compound	symmetry	system	theory	computed band-gap energy [eV]
AuCl3 (gold trichloride)	P21/c, No. 14	under biaxial strain of +2.25% in the (001) plane, other dimensions fixed	GW (G₀W₀@r2SCAN)	3.29